With PBE0-D3(BJ)//ωB97X-D3(BJ), we obtain for the gas-phase dissociative ionization e⁻ + HfCl3(NC4H8) → HfCl3 + NC4H8⁺ (rearranged) + 2 e⁻ (ligand: pyrrolidino) (remark: not checked against measurements) a minimum energy thermochemically required for the reaction at 0 K of 9.37 eV.
With PBE0-D3(BJ)//ωB97X-D3(BJ), we obtain for electron attachment to an isolated Se(OH)₂ molecule with dissociation into neutral Se(OH) and the OH⁻ anion (remark: not checked against measurements) a minimum energy thermochemically required for the reaction at 0 K of 1.23 eV.
With r²SCAN-D4//ωB97X-D3(BJ), we obtain for the gas-phase dissociative ionization e⁻ + ZrClBr2 → ZrBr2 + Cl⁺ + 2 e⁻ (remark: not checked against measurements) a minimum energy thermochemically required for the reaction at 0 K of 18.29 eV.
With B2GP-PLYP-D3(BJ)//ωB97X-D3(BJ), we obtain for the gas-phase ion-pair formation e⁻ + Ir(CO)(NH3) → Ir(NH3)⁻ (as loosely held pieces) + CO⁺ + e⁻ (remark: not checked against measurements) a minimum energy thermochemically required for the reaction at 0 K of 16.97 eV.
Calculations on SiCl⁺ formation from gas-phase SiHCl (e⁻ + SiHCl → SiCl⁺ + H + 2e⁻) with CCSD(T)//ωB97X-D3(BJ) (remark: not checked against measurements) yield a minimum energy thermochemically required for the reaction at 0 K of 10.40 eV.
With CCSD(T)//ωB97X-D3(BJ), we obtain for the gas-phase ion-pair formation e⁻ + InH3(C2H4) → InH2(C2H4)⁺ + H⁻ + e⁻ (remark: not checked against measurements) a minimum energy thermochemically required for the reaction at 0 K of 8.41 eV.
With B2GP-PLYP-D3(BJ)//ωB97X-D3(BJ), we obtain for the gas-phase dissociative electron attachment e⁻ + SbH2(NEtMe) → SbH2 + NEtMe⁻ (remark: not checked against measurements) a minimum energy thermochemically required for the reaction at 0 K of 1.46 eV.
Calculations on the gas-phase ion-pair formation e⁻ + HfCpH → HfH⁺ + Cp⁻ + e⁻ with CCSD(T)//ωB97X-D3(BJ) (remark: not checked against measurements; a ground state's spin is unsure; a structure keeps a stray imaginary mode) yield a minimum energy thermochemically required for the reaction at 0 K of 9.55 eV.
Calculations on the gas-phase dissociative electron attachment e⁻ + SeH(OtBu) → Se(OtBu) + H⁻ with r²SCAN-D4//ωB97X-D3(BJ) (remark: not checked against measurements) yield a minimum energy thermochemically required for the reaction at 0 K of 2.17 eV.
Calculations on dissociative electron capture by gaseous IrO₂Cl to give IrO₂ + Cl⁻ with PBE0-D3(BJ)//ωB97X-D3(BJ) (remark: not checked against measurements) yield a minimum energy thermochemically required for the reaction at 0 K of -0.03 eV.
With PBE0-D3(BJ)//ωB97X-D3(BJ), we obtain for the gas-phase dissociative electron attachment e⁻ + MoCp2Me → MoCp2⁻ + CH3 (remark: not checked against measurements) a minimum energy thermochemically required for the reaction at 0 K of 1.24 eV.
With ωB97M-V//ωB97X-D3(BJ), we obtain for the CO⁺ + IrCl(CO)₂ + 2e⁻ fragmentation channel of gas-phase IrCl(CO)₃ under electron impact (remark: not checked against measurements) a minimum energy thermochemically required for the reaction at 0 K of 15.68 eV.
Calculations on the gas-phase dissociative electron attachment e⁻ + YMe3 → YMe2 + CH3⁻ with CCSD(T)//ωB97X-D3(BJ) (remark: not checked against measurements) yield a minimum energy thermochemically required for the reaction at 0 K of 2.76 eV.
Calculations on the gas-phase dissociative ionization e⁻ + GeF(OH)2 → GeF(OH)⁺ + OH + 2 e⁻ with CCSD(T)//ωB97X-D3(BJ) (remark: not checked against measurements) yield a minimum energy thermochemically required for the reaction at 0 K of 12.63 eV.
With CCSD(T)//ωB97X-D3(BJ), we obtain for the reaction MoO₂(NH₂)(g) + e⁻ → MoO(NH₂)⁻(g) + O(g) (remark: not checked against measurements; some of this molecule's thresholds have a large triples correction) a minimum energy thermochemically required for the reaction at 0 K of 5.73 eV.
With CCSD(T)//ωB97X-D3(BJ), we obtain for the gas-phase dissociative electron attachment e⁻ + SiF2(OEt) → SiF2 + OEt⁻ (remark: not checked against measurements) a minimum energy thermochemically required for the reaction at 0 K of 1.23 eV.
With B2GP-PLYP-D3(BJ)//ωB97X-D3(BJ), we obtain for the gas-phase ion-pair formation e⁻ + SiMe3(nBu) → SiMe2(nBu)⁺ + CH3⁻ + e⁻ (remark: not checked against measurements) a minimum energy thermochemically required for the reaction at 0 K of 9.65 eV.
Calculations on the gas-phase dissociative electron attachment e⁻ + TeCl(SMe) → Te(SMe)⁻ + Cl with PBE0-D3(BJ)//ωB97X-D3(BJ) (remark: not checked against measurements) yield a minimum energy thermochemically required for the reaction at 0 K of 0.77 eV.
With r²SCAN-D4//ωB97X-D3(BJ), we obtain for the gas-phase ion-pair formation e⁻ + SnMe3(dmae) → SnMe3⁻ + dmae⁺ (rearranged) + e⁻ (dmae: 2-dimethylaminoethoxo) (remark: not checked against measurements) a minimum energy thermochemically required for the reaction at 0 K of 6.89 eV.
Calculations on the gas-phase ion-pair formation e⁻ + GaH(OiPr) → GaH⁻ + OiPr⁺ (rearranged) + e⁻ with B2GP-PLYP-D3(BJ)//ωB97X-D3(BJ) (remark: not checked against measurements) yield a minimum energy thermochemically required for the reaction at 0 K of 8.03 eV.
Calculations on the gas-phase dissociative electron attachment e⁻ + MoO2Cl2(OH2) → MoOCl2(OH2) + O⁻ with B2GP-PLYP-D3(BJ)//ωB97X-D3(BJ) (remark: not checked against measurements) yield a minimum energy thermochemically required for the reaction at 0 K of 4.64 eV.
Calculations on the gas-phase electron-impact dissociative ionization CuCl(PH₃) + e⁻ → Cl⁺ + Cu(PH₃) + 2e⁻ with PBE0-D3(BJ)//ωB97X-D3(BJ) (remark: not checked against measurements) yield a minimum energy thermochemically required for the reaction at 0 K of 17.87 eV.
With PBE0-D3(BJ)//ωB97X-D3(BJ), we obtain for the gas-phase ion-pair formation e⁻ + LaMe2(OH) → LaMe2⁺ + OH⁻ + e⁻ (remark: not checked against measurements) a minimum energy thermochemically required for the reaction at 0 K of 8.75 eV.
Calculations on the gas-phase dissociative electron attachment e⁻ + Si(OtBu)2 → Si(OtBu) + OtBu⁻ with r²SCAN-D4//ωB97X-D3(BJ) (remark: not checked against measurements) yield a minimum energy thermochemically required for the reaction at 0 K of 2.84 eV.